First-principles data

| compound | system | method | remark | result |
|---|---|---|---|---|
| In-Ga-O in the amorphous phase (In:Ga at. ratio 1:1) | In atom (neighbours O at 2.06, 2.07, 2.10, 2.10 and 2.42 Å; nearest metal Ga at 3.02 Å; 3.28 Å from the defect) at interstitial H (charge +1; as a hydroxyl; nearest metals In at 2.7 Å, In at 2.7 Å, In at 2.7 Å, Ga at 3.0 Å and In at 3.3 Å) | LAK on r²SCAN geometries | such values missed their lab check, which had only other elements; a learned potential made the glass | quadrupole coupling C_Q of ¹¹⁵In -197 MHz; field-gradient asymmetry η 0.48 |
| InGaZnO$_4$ (amorphous) | In atom (bonded to 5 O; 3.55 Å from the defect) at interstitial H (charge -1; as H on metal; nearest metals Zn at 1.7 Å, In at 1.8 Å, Ga at 2.9 Å, Zn at 3.0 Å and In at 3.2 Å) | HSE06 on r²SCAN geometries | such values missed their lab check, which had only other elements; a learned potential made the glass; usually not the lowest form at this charge; includes a lasting rearrangement of the glass | quadrupole coupling C_Q of ¹¹⁵In 261 MHz |
| In-Zn-O in the amorphous phase (In:Zn at. ratio 5:1) | In atom (bonded to 6 O; 2.54 Å from the defect) (the lower in coupling of 2 such) at interstitial H (charge +1; as a hydroxyl; nearest metals Zn at 2.2 Å, In at 2.5 Å, In at 2.5 Å, Zn at 2.7 Å and In at 2.8 Å) | HSE06 on r²SCAN geometries | such values missed their lab check, which had only other elements; a learned potential made the glass; the sign means little, as η is near 1 | quadrupole coupling C_Q of ¹¹⁵In 121 MHz |
| amorphous In-Ga-Zn-O (In:Ga:Zn = 3:1:1) | In atom (bonded to 5 O and 1 H; to 6 O without the defect; 2.37 Å from the defect) at an O vacancy holding one H (charge -1; as H on metal; the missing O was bonded to 3 In and 1 Ga; nearest metals Ga at 1.4 Å, In at 2.0 Å, In at 2.5 Å, In at 3.6 Å and Ga at 3.9 Å) | r2SCAN meta-GGA | such values missed their lab check, which had only other elements; a learned potential made the glass; metals trap two of the electrons, and in HSE06 such forms are almost never as stable as charge +1 | quadrupole coupling C_Q of ¹¹⁵In -227 MHz; field-gradient asymmetry η 0.64 |